Computed values

We ran HSE06 on Ag4 Ca1 Sr3 [No. 123] and found that its density of states within about 0.4 eV of the Fermi level is 0.621 states/eV per atom. We ran r²SCAN on Ir1 Mg1 Pt1 Zn1 [No. 216] and found that its density of states within about 0.4 eV of the Fermi level is 0.276 states/eV per atom. We ran PBEsol+SOC on Ti replacing U (Ti_U) in S1 Sb1 U1 [No. 129] (1 in 8) and found that its density of states within about 0.4 eV of the Fermi level is 1.594 states/eV per atom, its net spin moment of the cell is 13.24 μB, its largest spin moment on one atom is 1.766 μB and its largest orbital moment on one atom, in size is 2.008 μB. We ran r²SCAN on a neutral N vacancy (site 1 of 5) in Ga6Al2N5As3 [P1] (32-atom cell) and found that its density of states within about 0.4 eV of the Fermi level is 0.106 states/eV per atom. We ran PBEsol on the neutral Ir vacancy (V_Ir) in Ir2 Si2 Sr1 [No. 139] (25-atom cell) and found that its density of states within about 0.4 eV of the Fermi level is 0.332 states/eV per atom. We ran HSE06 on Y1 Zn6 Zr5 [No. 71] and found that its density of states within about 0.4 eV of the Fermi level is 0.487 states/eV per atom. We ran r2SCAN+D3(BJ)-ATM+SOC on In substituting for Zn in LaAuZnAs2 [P3m1] (1 in 9) (remark: doubtful) and found that its density of states within about 0.4 eV of the Fermi level is 0.182 states/eV per atom. When C1 Ga4 N3 Ti8 [No. 164] is calculated with HSE06, the density of states within about 0.4 eV of the Fermi level is 0.292 states/eV per atom.